{"compound": "tetragonal K₂NaLaF₆", "space_group": "P4/mcc", "method": "SCAN", "remark": "doubtful: it includes the strain energy of another functional's geometry", "energy difference ΔE with respect to the I4/m ordered configuration [meV/atom]": 57.54}
{"compound": "tetragonal Sr₂CrTaO₆", "space_group": "P4/mcc", "method": "PBEsol+SOC", "remark": "not the ground state; doubtful: it includes the strain energy of another functional's geometry", "energy difference ΔE with respect to the I4/m ordered configuration [meV/atom]": 35.67}